TaPO (P21/c) by r2SCAN -> mass density 8.753 g/cm^3, mean nearest-neighbour distance 2.155 angstrom, a 5.840 angstrom, lattice parameter b 5.643 angstrom, c lattice constant 5.304 angstrom, β angle of the conventional unit cell 98.31 °